Ca$_{4}$LaSb$_{4}$ (space group P6$_{3}$22, no. 182) / r2SCAN+rVV10 / E$_{f}$ -1.11 eV atom⁻¹
HfFeNi$_{2}$B$_{2}$ (space group Cmmm, no. 65) / r²SCAN / atomic volume 10.3 Å³/atom
InGeI$_{3}$ (space group Pnma, no. 62) / r2SCAN+rVV10 / atomic volume 35.9 Å³/atom
WNi$_{2}$Os$_{3}$ (space group P2$_{1}$/m, no. 11), no spin / PBE / ρ$_{calc}$ 17.93 g/cm³ / atomization energy per atom 7.19 eV atom⁻¹ / density of states at the Fermi energy 0.81 per eV per atom
LiSrTl (space group P$\bar{6}$2m, no. 189) / r²SCAN / atomic volume 30.9 Å³/atom
BaSrHf2N4 (space group P4mm) / G0W0 from r2SCAN (with r2SCAN's spin-orbit coupling added) / computed E$_{g}$^dir (G0W0+SOC) 2.52 eV / computed offset of the smallest direct gap above the band gap in G0W0 with SOC 0.01 eV
MnCrOF$_{5}$ (space group P1, no. 1) / r2SCAN+rVV10 / maximum on-site magnetic moment 3.25 μ_B / spontaneous magnetization 0.00 T / energy of the lowest non-ferromagnetic order relative to the ferromagnetic state -4 meV per magnetic atom
KCdAu3(CN)6 (space group P312) / PBEsol, on the structure from r2SCAN / ε$_{∞}$ (PBEsol) 3.56
URu2Sn (space group Fm-3m) / PBE / atomic volume 18.4 Å³/atom
Ti$_{2}$W$_{2}$Os$_{2}$Si$_{3}$ (space group Ima2, no. 46) / PBE / atomic volume 14.5 Å³/atom
3R-zirconium dichloride / HSE06 / computed band gap 1.39 eV
AlCrS$_{3}$ (space group C2, no. 5) / PBE / net magnetic moment μ 0.00 μB/atom